Computed values

According to HSE06, Mn at the La position in hexagonal La<sub>2</sub>O<sub>3</sub> in P-3m1, No. 164 (charge -1, spin 5/2, about C3v symmetry, nucleus: La with 7 O at 2.35 to 2.81 Å, 5.52 Å from the atom with the most spin) (remark: hardly checked against measurements for such a metal; the isotropic part lacks core polarization) has an isotropic ¹³⁹La hyperfine coupling a of 0.56 MHz and an axial ¹³⁹La hyperfine coupling b (A∥ = a + 2b) of 0.18 MHz.